DFT results

Within DFT-HSE06, Mg on Ga's site with added H near the interface of amorphous Al2O3 on β-Ga2O3(-201) (2.2 Å into the β-Ga2O3 from interface 1) (remark: one site in one model; shallow levels aren't counted; its depth differs with its charge) is found to have a stable charge across the gap of β-Ga2O3 of 0.00 e.